DFT results

formula  space group  system  theory  remark  result
diamond cubic Si  Fd-3m  Ga on Si's site next to interstitial C, charge -1, Cs symmetry  HSE06 at r²SCAN's lattice  -  average C–Si bond length (3 bonds of the defect C, 64-site supercell, single k-point) 1.780 Å
amorphous InGaZnO₄ generated with a cooling rate of 270 K/ps  -  In atom (with a share of the trapped electrons; neighbours O at 2.14, 2.28, 2.29, 2.37 and 2.50 Å; nearest metal Zn at 2.75 Å; 2.65 Å from the defect) at interstitial H (charge -1; as a hydroxyl; nearest metals Zn at 2.4 Å, Ga at 2.4 Å, Ga at 2.5 Å, In at 2.7 Å and Zn at 2.7 Å)  HSE06 ΔSCF on r²SCAN geometries  not checked against measurements; a learned potential made the glass; the structure isn't a minimum in HSE06; it may ionize in a larger cell; metals trap two of the electrons, and in HSE06 such forms are almost never as stable as charge +1; without the cell's charged background, about 0.2 eV higher per unit of positive charge  XPS chemical shift ΔEb of the In 3d level relative to its mean in the defect-free film -1.08 eV
the reaction CH3C(CH)CH2* → CH3C(CH)CH* + H* on N-terminated ε-TaN(10-11)  -  -  rev-vdW-DF2  this method missed its lab check  activation energy from the adsorbed reactant 0.57 eV
decomposition of chemisorbed or physisorbed SiHI₃ to surface-bound SiI₃ and H on Ni/Si-terminated NiSi(111)  -  -  harmonic transition-state theory on rev-vdW-DF2  this method missed its lab check on barriers; further bonds break past the saddle  lg(k_fwd/s⁻¹) at 200 °C 11.8; lg(k_fwd/s⁻¹) at 300 °C 11.9; lg(k_fwd/s⁻¹) at 400 °C 12.0; common logarithm of the rate constant of the back reaction in s⁻¹ per site, at 300 °C and unit coverages -1.1; log10 of the reactive sticking coefficient at 300 °C 0.0